aqueous-phase [Au(NH₃)₂]+, linear geom., spin mult. 1; ωB97M-V/SMD//B3LYP-D4 with no outer waters; Au–NH3 Wiberg bond index 0.41